4H-carborundum, Ga dopant on a C site (GaC), 4H, hexagonal carbon site, -1 charge state, defect density 1e20 cm⁻³, electron-phonon scattering neglected, relaxation time approximation at 300 K; r2SCAN + T-matrix and Boltzmann transport (remark: this method missed its lab check on dopants that give free carriers; the defect's scattering is probably a little low); phonon frequency (below which 50% of the heat is carried) 2.6 THz; phonon mean free path (below which 50% of the heat is carried) 1600 nm